Computed values

formula & case & functional & remark & highest net Hirshfeld spin carried by any one F atom bonded only to the central Si & Hirshfeld spin population on the 2,2,2-trifluoroethoxo ligand \\
\hline
gaseous SiF3(OCH2CF3)⁻ & doublet, anion of: trifluoro(2,2,2-trifluoroethoxy)silane & ωB97X-D3(BJ) & the ion is at best metastable & 0.11 & 0.04 \\